Calculated properties

orthorhombic Mo2TaSi6 (space group C222) by r2SCAN → a-axis lattice constant 4.677 Å, b lattice parameter 8.046 Å, c 6.534 Å
Ta2WMo6 (space group C2/m), (100) surface, 12.2 Å film by r2SCAN → specific surface energy 3.29 J/m^2
tetragonal FeRuSrGe2 (space group I-4m2), (100)-oriented surface, 4.1 Å thick film by PBEsol → net magnetic moment μ 0.48 μB per atom
monoclinic Ni16Cu2Al27 (space group C2/m), near pair by HSE06 (remark: doubtful: it includes the strain energy of another functional's geometry) → E_int of the pair (< 0 for attraction) 0.025 eV